We ran scalar-relativistic MP2 on an isolated neutral Mn–Zn atom pair (most stable electronic state found, E = 0 for the dissociated atoms) (remark: not checked against measurements) and found that its interaction energy (0.25 Å apart) is 8035.1 eV, its interaction energy (0.3 Å apart) is 5203.5 eV, its interaction energy (0.35 Å apart) is 3562.5 eV, its interaction energy (0.4 Å apart) is 2498.7 eV, its interaction energy (0.45 Å apart) is 1717.4 eV and its interaction energy (0.5 Å apart) is 1204.8 eV.

We ran scalar-relativistic CCSD(T) on an isolated neutral Kr–Ta atom pair (most stable electronic state found, E = 0 for the dissociated atoms) (remark: not checked against measurements; lacks spin-orbit coupling, which matters here) and found that its interaction energy (1.1 Å apart) is 143.8 eV, its interaction energy (1.2 Å apart) is 95.90 eV, its interaction energy (1.3 Å apart) is 64.51 eV, its interaction energy (1.4 Å apart) is 43.89 eV, its interaction energy (1.5 Å apart) is 29.94 eV and its interaction energy (1.6 Å apart) is 20.51 eV.

We ran scalar-relativistic CCSD(T) on an isolated neutral Rb–Pt atom pair (most stable electronic state found, E = 0 for the dissociated atoms) (remark: not checked against measurements; lacks spin-orbit coupling, which matters here) and found that its interaction energy (1.1 Å apart) is 147.2 eV, its interaction energy (1.2 Å apart) is 92.59 eV, its interaction energy (1.3 Å apart) is 58.38 eV, its interaction energy (1.4 Å apart) is 36.52 eV, its interaction energy (1.5 Å apart) is 22.42 eV and its interaction energy (1.6 Å apart) is 13.32 eV.

We ran scalar-relativistic ωB97M-V on an isolated neutral O–O atom pair (most stable electronic state found, E = 0 for the dissociated atoms) (remark: not checked against measurements) and found that its interaction energy (0.8 Å apart) is 14.09 eV, its interaction energy (0.9 Å apart) is 2.722 eV, its interaction energy (1 Å apart) is -2.654 eV and its interaction energy (1.1 Å apart) is -4.839 eV.